Ga4NP2As(11-20) slab (P3m1), 3.7 Å film by PET-OMat-S (machine-learned potential) => surface energy γ 0.3 J/m^2
Fe4PtNi3 (R3m), (11-20) surface, 5.1 Å film by EAM (force field) => surface energy γ 2.0 J/m^2